Simulation summary

At the DFT (PBE) level, CuAuCsI3 in Ama2 shows a lowest zone-centre optic mode frequency (negative when imaginary) of -41.27 cm-1.
At the GFN1-xTB (tight binding) level, B4N3P in Amm2 shows a lowest zone-centre optic mode frequency (negative when imaginary) of 278.4 cm-1.
According to PET-OMat-S (machine-learned potential), CuAu-I ordered GaInAs2 in P-4m2 (+3% strain along the [110] axis, no transverse cell relaxation) has a lowest zone-centre optic mode frequency (negative when imaginary) of 58.59 cm-1.
At the PBE+D3(BJ) level, InGaSeTe in P-6m2 (+0.5% biaxial strain in the (0001) plane) (remark: doubtful: differences from other cells or methods may come from unequal k-meshes, smearings or other settings) shows a lowest zone-centre optic mode frequency (negative when imaginary) of 18.19 cm-1.
According to DFT (LDA), SrSeS in Cc has a lowest zone-centre optic mode frequency (negative when imaginary) of 67.59 cm-1.
According to DFT (r2SCAN), AlB2-type YB2 has a lowest zone-centre optic mode frequency (negative when imaginary) of 352.0 cm-1.
At the PET-OMat-S (machine-learned potential) level, AlInPAs in R3m shows a lowest zone-centre optic mode frequency (negative when imaginary) of 67.07 cm-1.
According to PBE+D3, CaLi4Se2I2 in P4/mmm has a lowest zone-centre optic mode frequency (negative when imaginary) of 33.14 cm-1.
According to DFT (PBEsol), Al4Sb3P in P-43m ((001) biaxial strain, ε∥ = -3%, ε⊥ = 0) has a lowest zone-centre optic mode frequency (negative when imaginary) of 52.64 cm-1.
According to DFT (PBE), Pb2AlNbO6 in P4/mmm (+2% biaxial strain in the (001) plane) has a lowest zone-centre optic mode frequency (negative when imaginary) of -177.3 cm-1.
According to SevenNet-l3i5 (machine-learned potential), AlLuLa2O6 in R-3 has a lowest zone-centre optic mode frequency (negative when imaginary) of 65.84 cm-1.
At the DFT (PBE) level, a 2D slab of MoTe2 (uniaxial strain of +2.4% parallel to the shortest primitive vector) shows a lowest zone-centre optic mode frequency (negative when imaginary) of 108.4 cm-1.
At the CHGNet 0.3.0 (machine-learned potential) level, CrFeLuO4 in R3m shows a lowest zone-centre optic mode frequency (negative when imaginary) of 63.17 cm-1.
At the PET-OMAD-S (machine-learned potential) level, GeSi7 in Cmm2 (pressure: 1.5 GPa) shows a lowest zone-centre optic mode frequency (negative when imaginary) of 91.59 cm-1.
At the DFT (r2SCAN) level, AlBAs2 in R3m shows a lowest zone-centre optic mode frequency (negative when imaginary) of 96.26 cm-1.
According to DFT (PBEsol), CaCl2-type CaBr2 (-1.2% equibiaxial strain in (100)) has a lowest zone-centre optic mode frequency (negative when imaginary) of 38.32 cm-1.